DFT results

* polar Pca2₁ orthorhombic HfO$_{2}$, clamped to the polar phase's (101) plane at -3% biaxial strain, in its own lowest orientation: HSE06 on r2SCAN+rVV10 geometries (remark: not checked against measurements) energy difference from the polar Pca2_1 film, E − E$_{film}$(Pca2_1) 0.0 meV per formula unit